First-principles data

N₂H₄ on the bare (010) surface of orthorhombic NiSi (Pnma, b the shortest lattice parameter) (0.89 intact molecules per nm²) was studied in r²SCAN+rVV10 (remark: the thin slab distorts; the surface is metastable, as it has a lower form; at best metastable, as a reacted form is lower in r2SCAN+rVV10), where its shortest bond from adsorbate N to surface Si equals 1.94 Å, its largest change in N-N bond length on adsorption equals 0.021 Å and its largest change in N-H bond length on adsorption equals 0.015 Å.